DFT results

| Crystal | Symmetry | Case | Functional | Remark | ω_max(Γ) [cm-1] |
|---|---|---|---|---|---|
| Sr2Cu2CoO2S2 | I4/mmm, tetragonal | - | MACE-MPA-0 (machine-learned potential) | doubtful: it relaxed to a cell whose proportions differ from the given one's by over 8%; without LO-TO splitting | 396 |
| Ti2WB6 | R-3m | - | PET-OMat-S (machine-learned potential) | without LO-TO splitting | 883 |
| MgCd5S4Se2 | Cm, monoclinic | - | r2SCAN meta-GGA | without LO-TO splitting | 324 |
| CdZnHg2STe3 | Amm2, orthorhombic | -2.4% (001) biaxial strain | Stillinger-Weber (force field) | without LO-TO splitting | 347 |
| PtIn2 | Fm-3m | - | WC | without LO-TO splitting | 136 |
| Ca2La4Mn2ON | I4/mmm, tetragonal | - | PET-OMat-S (machine-learned potential) | without LO-TO splitting | 330 |
| SnSi4 | Imm2 | - | DFT (PBEsol) | without LO-TO splitting | 489 |
| Mo2Si | I4/mcm, tetragonal | - | SevenNet-l3i5 (machine-learned potential) | without LO-TO splitting | 427 |
| BaPdZn2 | R-3m, rhombohedral | +2.4% (0001) biaxial strain | r2SCAN meta-GGA | without LO-TO splitting | 149 |
| Pb2CdSnSe4 | R3m, rhombohedral | - | HSE06 hybrid DFT | without LO-TO splitting | 161 |
| SbSeCl | R3m, rhombohedral | - | r2SCAN+D3(BJ) | without LO-TO splitting | 227 |
| InGa4P2As3 | R3m | - | PET-MAD-S 1.6 (machine-learned potential) | without LO-TO splitting | 367 |
| NbVW | P-3m1, trigonal | [0001], [1-100] shear strain component = +3.6% | r2SCAN meta-GGA | without LO-TO splitting | 274 |
| Rb2K2BeAsP | R3m | -1% uniaxial strain along [11-20] | DFT (PBEsol) | without LO-TO splitting | 823 |
| ordered Si0.25Ge0.75O2 | C2/m, monoclinic | - | r2SCAN meta-GGA | without LO-TO splitting | 880 |
| HfWTiN3 | P-3m1 | - | DFT (PBEsol) | without LO-TO splitting | 582 |
| Li3Ti3Ir3SnSi2 | Imm2, orthorhombic | +2.25% (100) biaxial strain, out-of-plane dimension fixed | PET-OMAD-S (machine-learned potential) | without LO-TO splitting | 459 |
| NbNiGe | F-43m, cubic | - | DFT (PBEsol) | without LO-TO splitting | 250 |
| CaHe2TiF6 | Fm-3m, cubic | lattice fixed to that of CaHe2ZrF6 | DFT (PBEsol) | without LO-TO splitting | 577 |
| MoSe3 | Imma | - | HISS | without LO-TO splitting | 279 |
| Ba2IrZnN | P4/mmm, tetragonal | -1% [110] uniaxial strain | MACE-MPA-0 (machine-learned potential) | without LO-TO splitting | 450 |
| ZnMoN2 | P63/mmc, hexagonal | -0.75% (10-10) biaxial strain | r2SCAN meta-GGA | without LO-TO splitting | 748 |
| Ti2TaAl5 | Pmmm, orthorhombic | - | r2SCAN meta-GGA | without LO-TO splitting | 364 |
| Ta2InC | R3m, rhombohedral | lattice fixed to that of Hf2InC | r2SCAN meta-GGA | without LO-TO splitting | 558 |
| Ti2NbAl5 | Pmmm, orthorhombic | - | DFT (PBEsol) | without LO-TO splitting | 361 |
| CaNi4GeP2 | P4/mmm | - | HSE06 hybrid DFT | without LO-TO splitting | 386 |
| MgSn5 | P-62m, hexagonal | uniaxial strain ∥ [0001]: +2.25%, transverse dimensions constant | r2SCAN meta-GGA | without LO-TO splitting | 138 |
| ordered WGe0.25Si1.75 | P4mm, tetragonal | - | MACE-MPA-0 (machine-learned potential) | without LO-TO splitting | 406 |
| RbMnSe2 | I-4m2 | - | DFT (PBEsol) | without LO-TO splitting | 254 |
| Ta4Nb4MnFe | Cmmm | +1.6% uniaxial strain along [010] | MACE-MPA-0 (machine-learned potential) | without LO-TO splitting | 244 |
| Sr2CaPbTe4 | P2/m, monoclinic | - | r2SCAN meta-GGA | without LO-TO splitting | 174 |
| Na2MoBr6 | R-3 | -4.5% uniaxial strain along [11-20], other dimensions held | rVV10 | without LO-TO splitting | 227 |